Simulation summary

| crystal | symmetry | system | method | remark | result |
|---|---|---|---|---|---|
| CuInF$_4$ | C2/m | -0.8% biaxial strain in the (001) plane | GGA-PBEsol | - | strain energy 0.640 meV atom⁻¹; average in-plane stress (tensile positive) -0.426 GPa |
| trigonal Se | P3$_2$21 | +2.4% biaxial strain in the (0001) plane | PBE+D3(BJ) | - | strain energy 2.174 meV atom⁻¹; average in-plane stress (tensile positive) 0.623 GPa |
| wurtzite InN | P63mc | -0.75% biaxial strain in the (0001) plane | GGA-PBEsol | - | strain energy 1.548 meV atom⁻¹; average in-plane stress (tensile positive) -1.924 GPa |
| Sb$_2$Te$_3$ | R$\bar{3}$m | -3% biaxial strain in the (0001) plane | MACE-MPA-0+D3(BJ) (machine-learned potential) | - | strain energy 9.409 meV atom⁻¹; average in-plane stress (tensile positive) -1.664 GPa |
| CuGe3Te4 | Cmmm | -0.8% uniaxial strain along [001] | CHGNet 0.3.0 (machine-learned potential) | - | strain energy 0.104 meV atom⁻¹; σ$_{uniaxial}$ (tensile > 0) -0.159 GPa |
| In$_3$GaAl$_2$N$_6$ | P3m1 | -1.2% biaxial strain in the (11-20) plane | PET-OMat-S (machine-learned potential) | - | strain energy 3.567 meV atom⁻¹; average in-plane stress (tensile positive) -3.523 GPa |
| vacancy-ordered double perovskite Cs$_2$HfI$_6$ | - | +3% biaxial strain in the (110) plane | GGA-PBE | - | strain energy 3.429 meV atom⁻¹; average in-plane stress (tensile positive) 0.354 GPa |
| Ge$_3$Si | C2/m | +3% uniaxial strain along [001], other dimensions held | GFN1-xTB (tight binding) | - | strain energy 7.844 meV atom⁻¹; σ$_{uniaxial}$ (tensile > 0) 3.382 GPa |
| SnMoS$_4$ | P$\bar{6}$m2 | +2% biaxial strain in the (0001) plane, other dimensions held | PBE+D3(BJ) | - | strain energy 10.73 meV atom⁻¹; average in-plane stress (tensile positive) 4.361 GPa |
| V$_6$CoNi | Pm$\bar{3}$ | +3% uniaxial strain along [001], other dimensions held | PET-OMat-S (machine-learned potential) | - | strain energy 12.16 meV atom⁻¹; σ$_{uniaxial}$ (tensile > 0) 10.05 GPa |
| BiFeO$_3$ | R3c | +1.5% biaxial strain in the (0001) plane | MACE-MPA-0 (machine-learned potential) | not the ground state | strain energy 5.219 meV atom⁻¹; average in-plane stress (tensile positive) 4.157 GPa |
| Ge$_2$As$_2$Te$_5$ | P$\bar{3}$m1 | +3% uniaxial strain along [11-20] | LDA | - | strain energy 5.422 meV atom⁻¹; σ$_{uniaxial}$ (tensile > 0) 2.308 GPa |
| FeNiB$_2$ | Amm2 | +1% uniaxial strain along [010] | MACE-MPA-0 (machine-learned potential) | - | strain energy 0.531 meV atom⁻¹; σ$_{uniaxial}$ (tensile > 0) 2.136 GPa |
| HfZrN2 | P-6m2 | +0.5% uniaxial strain along [1-100] | PET-OMAD-S (machine-learned potential) | - | strain energy 0.349 meV atom⁻¹; σ$_{uniaxial}$ (tensile > 0) 1.896 GPa |
| Ba$_2$TiSnO$_6$ | P4/mmm | +0.75% biaxial strain in the (001) plane | rigid-ion Morse (force field) | - | strain energy 1.205 meV atom⁻¹; average in-plane stress (tensile positive) 1.892 GPa |
| VAlO$_3$ | R32 | +1.5% biaxial strain in the (0001) plane, other dimensions held | MACE-MPA-0 (machine-learned potential) | - | strain energy 6.704 meV atom⁻¹; average in-plane stress (tensile positive) 7.131 GPa |